Relaxed structures from a DFT study of these cases:
- an O vacancy with added 2 H near the interface of SiO2 on the polar faces of GaN
- an O vacancy near the interface of SiO2 on the polar faces of GaN

They can include metastable forms and reference structures, such as a clean host or a free molecule. Learned potentials proposed many of the starting structures, and made any amorphous part.

A periodic cell (Ga79H8N75O72Si33), relaxed in r2SCAN:
267
Lattice="11.4786 0 0 -0.4415 11.4701 0 0.483 -0.349 25.1699" pbc="T T T"
N 2.368 8.859 0.391
N 8.559 7.195 0.515
N 4.599 11.154 0.63
N 3.339 5.814 0.721
N 5.59 8.11 0.696
N 1.928 0.502 0.834
N 9.521 4.203 0.811
N 0.212 6.506 0.767
N 10.759 9.606 0.815
N 7.753 10.437 0.846
N 10.365 1.219 0.899
N 7.267 1.981 0.902
N 4.212 2.773 0.911
N 1.121 3.51 0.869
N 6.411 5.028 0.965
Ga 4.148 9.352 1.195
Ga 1.975 7.095 1.279
Ga 10.334 7.759 1.256
Ga 1.094 10.114 1.311
Ga 6.777 0.186 1.407
Ga 3.759 0.961 1.355
Ga 2.888 4.058 1.433
Ga 11.251 4.774 1.444
Ga 8.135 5.462 1.423
Ga 5.137 6.286 1.358
Ga 7.361 8.579 1.374
Ga 0.616 1.753 1.504
Ga 9.041 2.462 1.495
Ga 5.973 3.32 1.451
Ga 9.501 10.929 1.49
N 4.165 9.357 3.206
N 3.737 0.943 3.324
N 5.052 6.337 3.337
N 1.973 7.092 3.26
N 10.332 7.82 3.255
N 7.296 8.582 3.314
N 1.095 10.111 3.27
N 6.814 0.167 3.356
N 0.648 1.722 3.422
N 9.028 2.471 3.431
N 5.942 3.225 3.42
N 2.855 4.027 3.37
N 11.244 4.761 3.382
N 8.189 5.541 3.381
N 9.489 10.888 3.415
Ga 6.385 5.043 3.946
Ga 0.202 6.572 3.927
Ga 5.496 8.103 3.934
Ga 2.427 8.856 3.931
Ga 1.977 0.42 3.964
Ga 10.362 1.204 4.049
Ga 7.248 1.955 4.022
Ga 4.177 2.73 3.995
Ga 1.099 3.51 4.02
Ga 9.474 4.266 4.03
Ga 3.303 5.827 3.954
Ga 8.605 7.311 3.998
Ga 10.814 9.582 3.951
Ga 7.708 10.367 3.989
Ga 4.602 11.121 3.951
N 1.96 0.419 5.921
N 6.377 5.041 5.926
N 3.299 5.807 5.905
N 0.199 6.563 5.898
N 8.582 7.319 5.949
N 5.504 8.099 5.908
N 2.421 8.866 5.894
N 10.816 9.596 5.909
N 7.709 10.366 5.942
N 4.612 11.127 5.918
N 10.362 1.196 5.994
N 7.25 1.954 5.963
N 4.155 2.732 5.95
N 1.076 3.495 5.953
N 9.451 4.266 5.971
Ga 3.723 0.934 6.544
Ga 1.979 7.077 6.518
Ga 6.822 0.168 6.573
Ga 0.665 1.706 6.588
Ga 9.012 2.475 6.577
Ga 5.934 3.261 6.558
Ga 2.836 4.036 6.552
Ga 11.225 4.773 6.552
Ga 8.12 5.539 6.608
Ga 5.063 6.311 6.566
Ga 10.347 7.83 6.562
Ga 7.259 8.59 6.592
Ga 4.182 9.348 6.575
Ga 1.087 10.115 6.575
Ga 9.486 10.857 6.569
N 1.99 7.078 8.45
N 6.829 0.167 8.528
N 3.711 0.936 8.495
N 8.995 2.468 8.511
N 5.918 3.258 8.511
N 2.802 4.051 8.491
N 11.202 4.758 8.495
N 5.062 6.308 8.536
N 10.329 7.829 8.509
N 4.19 9.343 8.547
N 9.498 10.848 8.52
N 0.673 1.704 8.561
N 8.101 5.529 8.582
N 7.263 8.587 8.555
N 1.081 10.118 8.554
Ga 0.222 6.56 9.032
Ga 10.334 1.192 9.075
Ga 4.123 2.76 9.058
Ga 4.609 11.16 9.116
Ga 1.989 0.413 9.207
Ga 7.225 1.97 9.151
Ga 1.06 3.527 9.156
Ga 9.439 4.24 9.163
Ga 6.325 5.016 9.25
Ga 3.291 5.813 9.177
Ga 8.577 7.31 9.21
Ga 5.523 8.058 9.217
Ga 2.404 8.826 9.155
Ga 10.806 9.573 9.219
Ga 7.733 10.37 9.186
N 4.048 2.786 10.94
N 0.272 6.556 10.904
N 10.332 1.198 10.985
N 7.181 1.97 11.104
N 9.417 4.208 11.112
N 3.293 5.809 11.096
N 2.434 8.833 11.108
N 7.785 10.39 11.125
N 4.582 11.185 11.075
N 0.991 3.524 11.172
N 8.565 7.287 11.19
N 5.535 8.077 11.241
N 10.834 9.505 11.217
N 1.996 0.428 11.3
N 6.261 4.984 11.27
Ga 0.582 1.693 11.516
Ga 4.193 9.385 11.495
Ga 11.154 4.885 11.64
Ga 6.841 0.17 11.716
Ga 3.816 1.072 11.744
Ga 8.978 2.416 11.733
Ga 5.775 3.141 11.722
Ga 10.396 7.636 11.688
Ga 9.569 10.89 11.749
Ga 2.806 4.05 11.781
Ga 8.066 5.469 11.777
Ga 1.956 7.03 11.8
Ga 7.32 8.636 11.892
Ga 1.113 10.045 11.907
Ga 4.96 6.305 11.986
O 10.651 6.041 13.115
O 4.878 2.002 13.196
H 2.813 3.955 13.302
H 1.757 6.885 13.302
O 10.699 -0.025 13.373
O 6.072 11.137 13.397
O 8.838 1.865 13.453
O 8.174 5.319 13.569
O 1.332 9.61 13.639
O 7.46 8.902 13.694
O 4.748 6.425 13.813
Si 9.663 0.786 14.337
Si 9.594 5.554 14.273
Si 6.95 10.261 14.427
Si 4.899 2.349 14.807
O 5.981 3.575 14.897
Si 2.232 9.422 14.944
O 3.362 10.606 14.912
O 10.079 4.178 14.95
O 3.044 8.026 15.036
O 8.211 11.148 14.975
Si 3.857 6.63 15.149
O 3.44 2.822 15.325
O 2.771 5.404 15.285
O 9.578 6.751 15.365
O 10.488 1.594 15.481
O 0.909 3.412 15.649
O 5.886 10.043 15.644
O 5.359 1.089 15.702
Si 10.816 3.118 15.921
Si 2.417 3.947 15.895
Si 4.591 10.975 15.911
O 7.284 5.762 16.058
Si 6.691 4.242 16.195
O 1.325 9.559 16.262
Si 8.422 6.865 16.479
O 4.696 6.69 16.581
O 7.825 3.222 16.712
O 8.013 8.429 16.663
O 10.267 9.845 16.83
O 5.537 4.35 17.338
Si 0.264 9.513 17.447
O 4.106 10.697 17.426
O 10.277 3.275 17.467
O 2.522 4.064 17.483
Si 8.798 9.597 17.479
O 7.824 10.874 17.693
Si 5.165 5.836 17.9
O 8.993 6.431 17.931
Si 8.747 3.129 18.048
O 0.283 8.049 18.166
O 0.682 10.655 18.531
O 8.461 1.738 18.813
O 6.488 6.322 18.755
Si 4.672 -0.205 18.926
Si 2.585 4.816 18.891
O 3.934 5.722 18.946
Si 7.789 0.279 18.98
O 9.173 9.162 19.007
O 6.19 0.327 19.144
O 3.713 1.108 19.05
O 8.3 4.282 19.106
Si 8.034 5.886 19.124
O 1.291 5.753 19.155
Si 0.806 7.265 19.488
O 2.67 3.582 19.923
Si 0.968 -0.247 20.039
O 2.105 8.051 20.032
O 3.828 10.059 19.953
Si 2.858 1.998 20.107
O 1.388 1.311 20.163
O 7.906 11.037 20.34
Si 9.196 10.063 20.358
O 8.512 6.521 20.531
O 10.473 11.04 20.496
O 11.097 7.203 20.61
Si 2.688 9.313 20.854
O 1.489 10.396 21.043
Si 9.652 7.368 21.324
O 3.717 1.939 21.471
O 9.221 8.925 21.488
Ga 6.083 4.261 22.149
O 3.073 8.71 22.324
O 5.018 -0.28 22.354
Si 4.589 1.235 22.583
H 6.786 1.482 22.748
O 6.004 2.039 22.894
O 9.697 6.868 22.878
O 2.42 5.195 23.541
O 5.292 8.803 23.523
O 4.867 4.203 23.638
O 11.298 4.51 23.62
O 7.029 6.503 23.617
O 1.001 7.738 23.612
O 1.065 1.144 23.701
O 9.748 2.301 23.692
H 4.414 6.705 23.71
Si 2.265 8.706 23.745
O 9.726 10.695 23.738
O 7.568 -0.212 23.775
O 8.697 4.711 23.842
O 1.786 10.255 23.816
Ga 5.405 10.592 23.842
O 3.645 1.167 23.915
O 7.85 8.723 23.886
Ga 0.849 5.949 23.984
Si 8.631 6.327 23.974
Ga 10.803 0.892 24.11
Si 3.899 5.373 24.095
Si 6.429 7.91 24.144
Si 9.992 3.804 24.192
Si 8.283 10.242 24.242
Si 2.303 0.323 24.262
H 1.578 3.151 25.015
H 11.181 9.321 24.965
H 7.78 1.638 25.051
H 4.722 2.533 25.066

A periodic cell (Ga79H8N75O72Si33, charge +4), relaxed in r2SCAN:
267
Lattice="11.4786 0 0 -0.4415 11.4701 0 0.483 -0.349 25.1699" pbc="T T T"
N 2.334 8.823 0.329
N 8.491 7.204 0.445
N 3.185 5.698 0.479
N 6.257 4.951 0.637
N 5.513 8.088 0.578
N 9.413 4.226 0.67
N 0.103 6.518 0.659
N 10.713 9.615 0.746
N 7.682 10.458 0.749
N 1.97 0.516 0.769
N 10.356 1.223 0.781
N 7.214 1.971 0.848
N 1.019 3.495 0.829
N 4.551 11.148 0.753
N 4.14 2.711 0.989
Ga 1.868 7.089 1.211
Ga 4.084 9.326 1.232
Ga 8.053 5.469 1.341
Ga 5.002 6.291 1.259
Ga 10.276 7.799 1.289
Ga 7.282 8.616 1.342
Ga 1.048 10.115 1.282
Ga 9.014 2.443 1.418
Ga 11.157 4.774 1.391
Ga 9.447 10.941 1.423
Ga 6.76 0.179 1.466
Ga 3.711 0.906 1.52
Ga 0.583 1.712 1.482
Ga 5.91 3.233 1.503
Ga 2.769 3.973 1.468
N 8.067 5.519 3.249
N 4.984 6.287 3.186
N 1.915 7.057 3.161
N 10.266 7.803 3.221
N 7.224 8.57 3.248
N 4.107 9.322 3.189
N 1.042 10.096 3.218
N 8.973 2.46 3.34
N 11.162 4.75 3.302
N 9.426 10.877 3.337
N 6.763 0.156 3.365
N 3.683 0.917 3.406
N 0.598 1.691 3.378
N 5.888 3.233 3.391
N 2.784 4.004 3.351
Ga 3.232 5.803 3.941
Ga 0.139 6.546 3.919
Ga 5.433 8.065 3.917
Ga 2.357 8.829 3.922
Ga 10.753 9.582 3.94
Ga 1.905 0.391 4.011
Ga 10.302 1.187 4.029
Ga 7.211 1.945 4.032
Ga 4.112 2.719 4.048
Ga 1.01 3.487 4.014
Ga 9.395 4.252 3.986
Ga 6.308 5.033 3.984
Ga 8.528 7.292 3.965
Ga 7.665 10.352 3.997
Ga 4.559 11.085 4.008
N 1.9 0.393 5.926
N 10.298 1.179 5.949
N 7.187 1.941 5.939
N 1.012 3.475 5.918
N 9.384 4.259 5.903
N 6.311 5.026 5.903
N 3.247 5.783 5.862
N 0.145 6.539 5.856
N 8.521 7.292 5.89
N 5.444 8.059 5.86
N 2.36 8.84 5.859
N 10.761 9.578 5.869
N 7.654 10.34 5.918
N 4.56 11.099 5.93
N 4.096 2.716 5.959
Ga 1.923 7.053 6.52
Ga 6.772 0.147 6.594
Ga 3.662 0.907 6.585
Ga 0.603 1.688 6.6
Ga 8.955 2.466 6.566
Ga 5.875 3.241 6.592
Ga 2.762 4.016 6.582
Ga 11.163 4.746 6.555
Ga 8.064 5.523 6.612
Ga 4.996 6.29 6.595
Ga 10.289 7.811 6.552
Ga 7.201 8.562 6.59
Ga 4.125 9.315 6.587
Ga 1.027 10.089 6.598
Ga 9.433 10.835 6.57
N 1.943 7.048 8.43
N 6.779 0.147 8.527
N 3.655 0.91 8.514
N 0.619 1.677 8.533
N 8.936 2.46 8.474
N 5.859 3.24 8.516
N 2.73 4.02 8.503
N 11.153 4.723 8.479
N 5.002 6.279 8.537
N 10.279 7.804 8.484
N 7.209 8.562 8.534
N 4.142 9.316 8.536
N 9.452 10.818 8.496
N 8.043 5.512 8.555
N 1.031 10.094 8.552
Ga 10.281 1.18 9.049
Ga 0.173 6.527 9.029
Ga 4.062 2.737 9.094
Ga 4.558 11.134 9.145
Ga 7.178 1.955 9.162
Ga 0.987 3.468 9.222
Ga 9.385 4.228 9.161
Ga 3.229 5.779 9.207
Ga 8.528 7.287 9.217
Ga 5.472 8.032 9.235
Ga 2.352 8.797 9.162
Ga 10.761 9.546 9.233
Ga 7.689 10.347 9.187
Ga 1.92 0.401 9.257
Ga 6.275 4.994 9.277
N 10.244 1.187 10.915
N 0.236 6.524 10.889
N 3.998 2.763 10.971
N 7.136 1.957 11.099
N 9.367 4.21 11.092
N 3.242 5.768 11.12
N 2.391 8.797 11.097
N 7.754 10.368 11.122
N 4.547 11.153 11.113
N 0.912 3.434 11.232
N 8.524 7.265 11.179
N 5.495 8.051 11.245
N 1.94 0.406 11.298
N 6.224 4.962 11.281
N 10.8 9.488 11.253
Ga 4.142 9.346 11.512
Ga 11.116 4.849 11.642
Ga 6.812 0.158 11.72
Ga 0.442 1.571 11.741
Ga 8.932 2.418 11.697
Ga 10.359 7.595 11.702
Ga 9.549 10.908 11.705
Ga 3.763 1.048 11.765
Ga 5.731 3.119 11.755
Ga 2.731 4.004 11.825
Ga 8.028 5.453 11.806
Ga 1.909 7.001 11.812
Ga 7.29 8.614 11.893
Ga 1.106 10.029 11.925
Ga 4.919 6.271 12.008
O 10.63 6.054 13.09
O 10.968 0.328 13.209
O 4.899 2.017 13.225
H 1.71 6.914 13.32
H 2.755 3.952 13.35
O 6.201 11.253 13.447
O 8.932 1.977 13.454
O 8.182 5.314 13.599
O 7.47 8.912 13.681
O 1.483 9.703 13.655
O 4.776 6.391 13.837
Si 9.823 0.919 14.28
Si 9.608 5.577 14.282
Si 7.099 10.32 14.401
Si 4.967 2.367 14.838
O 8.501 11.109 14.773
O 6.048 3.595 14.933
O 10.145 4.241 14.995
O 3.098 8.019 15.049
Si 2.369 9.457 14.959
O 3.56 10.575 14.955
Si 3.925 6.639 15.192
O 9.619 6.805 15.344
O 3.507 2.829 15.362
O 2.855 5.418 15.424
O 10.568 1.665 15.506
O 0.982 3.472 15.736
O 6.124 10.168 15.703
O 5.441 1.131 15.762
Si 10.888 3.188 15.965
Si 2.506 3.941 15.97
Si 4.762 11.004 15.954
O 7.362 5.795 16.119
Si 6.77 4.264 16.22
O 1.472 9.638 16.286
Si 8.505 6.913 16.492
O 4.79 6.748 16.619
O 8.124 8.479 16.718
O 7.899 3.252 16.767
O 10.4 9.885 16.853
O 5.626 4.39 17.378
Si 0.401 9.574 17.45
O 10.357 3.335 17.516
Si 8.937 9.639 17.508
O 4.279 10.693 17.486
O 2.648 3.967 17.581
O 7.997 10.94 17.734
Si 5.274 5.883 17.915
O 9.1 6.475 17.947
Si 8.834 3.175 18.091
O 0.424 8.099 18.175
O 0.812 10.71 18.562
O 6.582 6.364 18.821
O 8.58 1.795 18.89
Si 2.722 4.814 18.92
Si 4.835 -0.157 18.956
Si 7.938 0.327 19.023
O 4.054 5.739 18.995
O 9.34 9.209 19.045
O 3.884 1.174 19.055
Si 8.139 5.93 19.121
O 6.341 0.354 19.217
O 8.383 4.329 19.166
O 1.423 5.751 19.193
Si 0.959 7.282 19.451
O 2.284 8.047 19.998
Si 1.103 -0.205 20.064
Si 3.061 2.041 20.129
O 2.826 3.648 20.073
O 3.967 10.181 20.102
O 1.618 1.323 20.291
Si 9.353 10.132 20.377
O 8.042 11.064 20.389
O 10.607 11.141 20.542
O 8.631 6.562 20.56
O 11.272 7.202 20.626
Si 2.783 9.326 20.829
O 1.553 10.346 21.067
Si 9.806 7.43 21.25
O 4.047 1.955 21.458
O 9.419 8.973 21.512
H 2.058 5.005 22.349
H 4.906 5.648 22.285
O 3.137 8.687 22.328
Si 4.462 2.238 22.936
O 9.844 6.905 22.879
O 4.927 5.372 23.215
O 2.27 5.507 23.159
O 5.951 2.774 23.3
O 9.829 2.325 23.548
O 11.222 4.598 23.49
O 7.04 6.583 23.527
O 0.932 7.86 23.518
O 5.262 9.022 23.509
O 9.618 10.823 23.634
O 7.399 -0.161 23.705
O 4.089 0.738 23.703
O 1.264 1.202 23.657
O 3.444 3.291 23.706
O 8.587 4.765 23.664
Si 2.269 8.716 23.703
O 7.84 8.77 23.77
O 1.806 10.255 23.77
Ga 6.669 4.373 23.915
Ga 0.459 6.193 23.911
Si 8.669 6.51 23.903
Ga 10.918 0.92 23.996
Si 3.543 4.88 24.002
Ga 5.253 10.799 24.04
Si 9.958 3.811 24.074
Si 6.388 8.048 24.06
Si 8.191 10.341 24.143
Si 2.454 0.29 24.202
H 11.15 9.301 24.894
H 7.673 1.565 24.996
H 1.501 3.05 24.982
H 4.674 2.339 25.157

A periodic cell (Ga79H8N75O72Si33, charge +4), relaxed in r2SCAN:
267
Lattice="11.4786 0 0 -0.4415 11.4701 0 0.483 -0.349 25.1699" pbc="T T T"
N 2.292 8.789 0.292
N 8.495 7.194 0.433
N 5.496 8.103 0.517
N 3.22 5.678 0.601
N 9.424 4.215 0.681
N 6.286 4.936 0.658
N 0.125 6.514 0.653
N 10.698 9.602 0.738
N 7.673 10.475 0.746
N 4.538 11.135 0.739
N 1.955 0.487 0.766
N 10.354 1.214 0.79
N 1.031 3.484 0.839
N 7.212 1.965 0.865
N 4.145 2.692 0.996
Ga 1.905 7.011 1.235
Ga 4.092 9.314 1.224
Ga 8.049 5.451 1.343
Ga 5 6.255 1.256
Ga 10.27 7.769 1.26
Ga 7.281 8.611 1.31
Ga 1.018 10.109 1.3
Ga 9.014 2.439 1.429
Ga 11.163 4.759 1.397
Ga 9.437 10.938 1.432
Ga 6.758 0.181 1.481
Ga 3.694 0.906 1.522
Ga 0.58 1.713 1.485
Ga 5.912 3.236 1.514
Ga 2.787 3.975 1.478
N 4.998 6.285 3.197
N 1.915 7.049 3.181
N 10.268 7.79 3.203
N 7.221 8.563 3.222
N 4.101 9.31 3.17
N 1.037 10.082 3.221
N 8.973 2.449 3.348
N 11.166 4.74 3.306
N 8.074 5.508 3.254
N 9.423 10.866 3.34
N 6.755 0.146 3.371
N 3.677 0.902 3.405
N 0.597 1.68 3.38
N 5.887 3.223 3.405
N 2.787 3.986 3.37
Ga 3.242 5.789 3.943
Ga 0.138 6.537 3.921
Ga 5.437 8.052 3.911
Ga 2.354 8.814 3.925
Ga 10.744 9.562 3.938
Ga 1.899 0.382 4.015
Ga 10.301 1.177 4.034
Ga 7.209 1.94 4.038
Ga 1.016 3.477 4.019
Ga 9.397 4.244 3.989
Ga 6.313 5.027 3.986
Ga 8.528 7.282 3.951
Ga 7.66 10.337 3.992
Ga 4.552 11.075 4.008
Ga 4.112 2.709 4.055
N 1.896 0.381 5.928
N 7.186 1.929 5.943
N 1.009 3.463 5.923
N 9.383 4.248 5.906
N 6.311 5.016 5.906
N 3.247 5.773 5.866
N 0.141 6.529 5.857
N 8.518 7.285 5.88
N 5.442 8.053 5.855
N 2.359 8.831 5.859
N 10.758 9.566 5.866
N 7.651 10.329 5.913
N 4.555 11.086 5.928
N 10.297 1.167 5.951
N 4.095 2.701 5.965
Ga 1.921 7.042 6.517
Ga 10.285 7.799 6.548
Ga 6.769 0.136 6.592
Ga 3.659 0.895 6.587
Ga 0.6 1.677 6.603
Ga 8.953 2.455 6.567
Ga 5.873 3.23 6.591
Ga 2.761 4.004 6.581
Ga 11.161 4.736 6.555
Ga 8.063 5.514 6.608
Ga 4.995 6.281 6.591
Ga 7.199 8.552 6.585
Ga 4.123 9.304 6.587
Ga 1.023 10.077 6.598
Ga 9.43 10.824 6.568
N 1.939 7.04 8.428
N 6.774 0.135 8.525
N 3.65 0.897 8.515
N 0.615 1.666 8.535
N 8.932 2.449 8.474
N 5.855 3.228 8.514
N 2.727 4.009 8.502
N 11.15 4.712 8.478
N 4.999 6.27 8.533
N 10.275 7.794 8.48
N 7.205 8.552 8.528
N 4.137 9.306 8.536
N 9.447 10.807 8.495
N 8.041 5.503 8.551
N 1.026 10.083 8.552
Ga 10.277 1.169 9.048
Ga 0.169 6.518 9.023
Ga 4.058 2.725 9.091
Ga 4.553 11.124 9.145
Ga 7.173 1.943 9.16
Ga 0.985 3.458 9.22
Ga 9.382 4.217 9.157
Ga 3.225 5.769 9.201
Ga 8.523 7.278 9.211
Ga 5.469 8.022 9.229
Ga 2.347 8.787 9.162
Ga 10.756 9.535 9.231
Ga 7.685 10.336 9.186
Ga 1.916 0.389 9.258
Ga 6.272 4.983 9.268
N 10.238 1.176 10.915
N 0.231 6.514 10.882
N 3.992 2.751 10.967
N 7.129 1.946 11.097
N 9.361 4.198 11.087
N 3.236 5.758 11.114
N 2.385 8.788 11.1
N 7.747 10.358 11.121
N 4.54 11.142 11.111
N 0.908 3.424 11.23
N 8.518 7.257 11.173
N 5.492 8.041 11.236
N 10.794 9.477 11.249
N 1.933 0.395 11.3
N 6.219 4.949 11.268
Ga 4.138 9.335 11.508
Ga 11.111 4.838 11.635
Ga 6.805 0.148 11.719
Ga 0.438 1.563 11.735
Ga 8.925 2.407 11.694
Ga 5.724 3.108 11.75
Ga 10.353 7.585 11.695
Ga 9.542 10.897 11.703
Ga 3.756 1.038 11.766
Ga 2.727 3.994 11.819
Ga 8.02 5.443 11.791
Ga 1.903 6.989 11.807
Ga 7.283 8.603 11.89
Ga 1.097 10.019 11.926
Ga 4.917 6.26 11.991
O 10.62 6.046 13.078
O 10.949 0.306 13.21
O 4.88 2.003 13.223
H 2.756 3.939 13.343
H 1.698 6.902 13.315
O 8.912 1.956 13.449
O 6.185 11.244 13.447
O 8.165 5.312 13.582
O 7.452 8.901 13.681
O 1.449 9.702 13.665
O 4.787 6.377 13.818
Si 9.805 0.902 14.277
Si 9.592 5.571 14.263
Si 7.081 10.309 14.401
Si 4.948 2.363 14.834
O 8.482 11.096 14.781
O 6.036 3.586 14.914
O 10.119 4.23 14.972
O 3.113 8.022 15.001
Si 2.353 9.444 14.953
O 3.523 10.583 14.967
Si 3.927 6.635 15.162
O 9.606 6.803 15.32
O 3.496 2.835 15.368
O 2.843 5.425 15.381
O 10.553 1.655 15.497
O 0.966 3.47 15.677
O 6.098 10.159 15.699
O 5.422 1.128 15.763
Si 10.877 3.183 15.936
Si 2.482 3.956 15.942
Si 4.741 11.002 15.95
O 7.35 5.788 16.091
Si 6.754 4.259 16.201
O 1.469 9.569 16.3
Si 8.487 6.907 16.463
O 4.786 6.747 16.587
O 7.886 3.245 16.744
O 8.113 8.477 16.692
O 10.401 9.868 16.868
O 5.608 4.387 17.356
O 10.352 3.341 17.488
O 2.574 4.014 17.55
Si 0.399 9.553 17.463
Si 8.923 9.626 17.497
O 4.266 10.69 17.489
O 7.992 10.933 17.72
Si 5.25 5.88 17.892
O 9.087 6.469 17.914
Si 8.829 3.175 18.061
O 0.411 8.1 18.239
O 0.832 10.694 18.564
O 6.567 6.365 18.785
Si 4.839 -0.136 18.944
O 8.592 1.793 18.863
Si 2.693 4.816 18.914
O 4.012 5.759 18.944
Si 7.94 0.333 19.002
O 9.305 9.188 19.039
O 3.868 1.162 19.075
O 8.368 4.323 19.134
Si 8.118 5.92 19.083
O 6.342 0.368 19.199
O 1.385 5.747 19.226
Si 0.959 7.272 19.496
O 2.813 3.622 20.014
Si 1.087 -0.217 20.06
Si 3.04 2.041 20.142
O 2.303 8.02 20.05
O 3.986 10.186 20.111
O 1.605 1.296 20.302
Si 9.323 10.118 20.365
O 8.03 11.071 20.373
O 8.653 6.549 20.507
O 10.597 11.103 20.531
O 11.316 7.3 20.746
Si 2.786 9.347 20.784
O 1.532 10.307 21.074
Si 9.763 7.423 21.259
O 3.987 1.951 21.488
O 9.375 8.969 21.508
H 0.571 7.96 22.445
O 3.184 8.719 22.362
H 4.463 8.78 22.781
O 9.824 6.901 22.855
Si 4.384 2.316 22.959
O 5.907 2.672 23.371
O 5.073 5.353 23.396
O 2.46 5.862 23.396
O 0.859 7.866 23.385
O 5.298 9.04 23.365
O 11.218 4.546 23.481
O 7.126 6.63 23.474
O 1.244 1.174 23.647
O 9.791 2.302 23.566
O 9.598 10.84 23.627
O 7.381 -0.089 23.696
O 4.041 0.736 23.705
O 3.395 3.371 23.729
O 8.578 4.729 23.68
O 7.769 8.876 23.741
Si 2.273 8.708 23.763
O 1.768 10.227 23.75
Ga 6.536 4.37 23.915
Ga 0.735 5.954 23.929
Si 8.704 6.429 23.895
Ga 10.905 0.929 24.007
Si 3.646 4.997 24.011
Si 6.427 8.01 24.016
Si 9.944 3.79 24.081
Si 8.164 10.397 24.149
Ga 5.231 10.995 24.056
Si 2.427 0.273 24.205
H 11.1 9.33 24.892
H 7.672 1.588 25.012
H 1.546 3.062 24.99
H 4.694 2.358 25.162
